Computed values

1. zinc-blende GaAs (space group F-43m), Ga on As's site next to N on As's site, charge +1, spin 1/2, about C1 symmetry, nucleus: As with 4 Ga at 2.44 to 2.46 Å, 4.06 Å from the atom with the most spin: r²SCAN on HSE06 geometries (remark: rough, as it's sensitive to the k-mesh) arsenic-75 quadrupolar coupling constant CQ 7.21 MHz
2. a free-standing (001) film of 10 cation layers cut from rutile (P42/mnm) TiO2, 2×2 cell, with 3 × (O added as a peroxide) on each face per 84 Å² cell: one-shot HSE06 on r²SCAN+rVV10 orbitals and geometries (remark: not checked against measurements; one-shot gaps come out too wide in this compound; the k-mesh can miss a band edge) mean electron affinity χ of the two faces, referenced to the bulk conduction band minimum 3.92 eV
3. Ir(111), with a quarter layer of O in fcc hollows (2×2), band of the skeletal bend at C bonded to three C and Pt (the higher in wavenumber of 2 such; 2 modes per cell) at the reacting site after the step Pt(MeCp)Me3 → C9H15Pt* + H* (Pt(MeCp)Me3 dissociates at a C-H bond of the ring's methyl), 1.0 nm² cell: r²SCAN+rVV10 (remark: such values missed their lab check in r2SCAN+rVV10; the product may have lower forms) harmonic wave number of the lowest-energy mode in the band 637 1/cm, harmonic frequency ω of the band's highest-frequency mode 660 1/cm
4. hydroxylated α-Al2O3(0001), with 15.3 bridging OH per nm², C atom (in C5O5W; bonded to O and W; C-O 1.15 Å, C-W 1.96 Å) of the adsorbed product of the step W(CO)6 → W(CO)5* + CO, coverage 0.73 per nm²: PBEsol ΔSCF on r²SCAN+rVV10 geometries (remark: its lab check passed, but had no case like this; the product may have lower forms) C 1s core-level binding energy (CLBE, from the surface's pre-adsorption vacuum level, aligned to one measured peak) 290.73 eV
5. amorphous In-Ga-Zn oxide (In:Ga:Zn = 1:4:1), Ga atom (bonded to 4 O; 3.52 Å from the defect) at an O vacancy holding one H (charge -1; as H on metal; the missing O was bonded to 3 Ga; nearest metals Ga at 1.7 Å, Ga at 1.7 Å, Ga at 1.7 Å, Ga at 3.5 Å and Ga at 3.7 Å): HSE06 on r²SCAN geometries (remark: such values missed their lab check; a learned potential made the glass; metals trap two of the electrons, and in HSE06 such forms are almost never as stable as charge +1) ⁷¹Ga quadrupole coupling constant (C_Q) 21.4 MHz
6. cubic ruthenium monosilicide (space group No. 221), added Ag atom, having taken the site of one Si, which it pushed off: r2SCAN Ag magnetic moment 0 μ_B, defect relaxation volume 29.0 Å³, shortest silver-silicon distance 2.63 Å, shortest silver-ruthenium distance 2.67 Å
7. otherwise clean Si(001)-(2×1) with one C substituent in the nearest equivalent top site unbonded to the site, reaction SiH2Cl* → SiH2* + Cl* (decomposition of an adsorbed fragment; the group's Cl moves to a surface Si atom that is three or more bonds from its site, and its Si atom bonds to a surface Si atom that is two bonds from its site) at the two atoms of one dimer (Si-SiH2Cl and Si-Cl), 2.36 nm² cell: r²SCAN+rVV10 (remark: not checked against measurements; the reference surface relaxed to a lower form) reaction energy for forming the product at the most favorable site found -0.68 eV
8. added K atom in a-Y2Si2O7, charge +1, mean over cells' lowest sites: r2SCAN (remark: a learned potential made the glass) Bader charge on the K atom 0.85 e, M_tot 0.0 μ_B
9. the gas-phase protolysis SiCl2(OCH3)2 + CH3OH → SiCl(OCH3)3 + HCl: transition-state theory with Eckart tunneling on r²SCAN-D4//ωB97X-D3(BJ) (remark: the same calculation in ωB97M-V missed its lab check on rates; part of the path wasn't followed, so the barrier may be higher) log₁₀ of the second-order rate constant (cm³ molecule⁻¹ s⁻¹) in the infinite-pressure limit at 100 °C -23.3, log₁₀ of the second-order rate constant (cm³ molecule⁻¹ s⁻¹) in the infinite-pressure limit at 200 °C -21.5, log₁₀ of the second-order rate constant (cm³ molecule⁻¹ s⁻¹) in the infinite-pressure limit at 300 °C -20.3, log₁₀ of the second-order rate constant (cm³ molecule⁻¹ s⁻¹) in the infinite-pressure limit at 400 °C -19.4
10. trigonal ditantalum nitride (space group No. 164), freestanding [0001]-oriented nanowire, 0.46 nm in diameter,, 6 atoms per repeat, as Ta4N2: PBEsol on rescaled r²SCAN geometries (remark: not checked against measurements) per-atom excess energy E_exc vs. bulk (0 K) 2.276 eV atom⁻¹, effective surface energy γ_eff at 0 K (excess energy per nominal area) 3.14 J/m2
11. amorphous multicomponent oxide with In, Ga and Zn cations in a mole ratio of 2:3:1, O atom (bonded to 1 In, 1 Ga and 1 Zn; 2.90 Å from the defect) at interstitial H (charge +1; as a hydroxyl; nearest metals Ga at 2.5 Å, Zn at 2.6 Å, Zn at 2.8 Å, In at 2.9 Å and In at 2.9 Å): r2SCAN (remark: not checked against measurements; a learned potential made the glass; without the cell's charged background, about 0.2 eV higher per unit of positive charge; with the core hole its sign may differ) ΔEB(O 1s, initial state) with respect to the pristine-film O average -0.18 eV, initial-state O 1s core-level binding energy shift relative to the same atom in the defect-free structure 0.05 eV
12. hydroxyl-terminated wurtzite ZnO(0001) with bridging OH at a surface density of 5.6 nm⁻², F atom (in ClF2; bonded to Cl, and to Zn of the surface) of reacted ClF3 (split into ClF2 (on O and Zn) and F (on Zn)), coverage 0.92 per nm²: PBEsol ΔSCF on r²SCAN+rVV10 geometries (remark: not checked against measurements; the slab has an unscreened polarization field; other products may be lower; less sure, as electrons probably drifted into a level that the hole pulls down) F 1s CLS relative to gas-phase ClF3 (F bonded to Cl, averaged over 3 atoms) -5.63 eV
13. normal-density amorphous SiO2 generated by bond switching, one HCl molecule, at one cell's bottleneck, in a ring of 7 Si and 7 O atoms, centred 2.13 Å from the nearest atom of the undisturbed glass, closest contact H to O 1.65 Å, at the transition state: r²SCAN+rVV10 (remark: the glass is a bond-switching model) largest harmonic wavenumber of the guest species with the host immobilized 2550 1/cm, 2nd highest guest harmonic frequency in the frozen-host approximation 710 1/cm, 3rd highest harmonic normal-mode frequency of the gas species with the glass network fixed 460 1/cm, harmonic vibrational frequency of the guest's 4th highest mode with the glass atoms frozen 290 1/cm, harmonic vibrational frequency of the guest's 5th highest mode with the glass atoms frozen 220 1/cm
14. reaction SiH3Cl* → SiH2Cl* + H* on Ni-terminated δ-Ni2Si(100) (axes b < a < c) precovered with 2.9 PF3 per nm², 1.05 nm² cell: harmonic transition-state theory on rev-vdW-DF2 (remark: this method missed its lab check on clean surfaces' barriers; an adsorbed state may be short-lived; it may split as it lands) log10 of the forward rate constant in s⁻¹ at 200 °C 13.0, log10 of the forward rate constant in s⁻¹ at 300 °C 13.1, log10 of the forward rate constant in s⁻¹ at 400 °C 13.1
15. bare GaN (10-10) substrate, Cl atom (in Cl2HSi; bonded to Si) of reacted SiHCl3 (split into Cl2HSi (on Ga and N) and Cl (on Ga)), coverage 1.01 per nm²: r²SCAN on r²SCAN+rVV10 geometries (remark: other products may be lower) initial-state Bader charge of Cl (no core hole) -0.74 e, Cl Bader charge (core-hole state, incl. hole charge) 0.02 e, Bader electron gain ΔN of the adsorbate in response to core ionization (overestimates the transferred charge) 0.19
16. reaction of H2SO4 with Ga(OH)2(H2O)–OGa(OH)2(H2O) (model compound for Ga2O3) that cleaves the Ga–O linkage in aqueous solution, 3 further explicit waters, etchant at 1 mol/L, its parts already together, a path on which the metal first binds the new group: LC-ωPBE-D3(BJ)/SMD//B3LYP-D4 (remark: this method missed its lab check; includes the metal's uptake of water; the metal may hold too few waters; forms with a further bridge, which can be much lower, were left out) Gibbs free energy of the reactant complex relative to the separated reactants at 25 °C -54.9 kJ/mol, G(TS1) − G(separated reactants) for Ga–O formation at 25 °C -36.3 kJ/mol, ΔG(TS2, Ga–O cleavage + H transfer) vs. separated reactants at 25 °C -12.2 kJ/mol, Gibbs free energy of the product complex relative to the separated reactants at 25 °C -57.2 kJ/mol